Simulation summary

Within r2SCAN+rVV10, monoclinic P21/c ZrO2 co-doped with Al (6.25%) and Ta (6.25%) on the cation sublattice (epitaxially strained to the (001) plane of the polar phase at +2% biaxial strain, in its own lowest-energy orientation, single Zr28Al2Ta2O64 SQS) is found to have an average bond distance of Al to its bonded neighbors of 1.943 Å and an average bond distance of Ta to its bonded neighbors of 2.038 Å.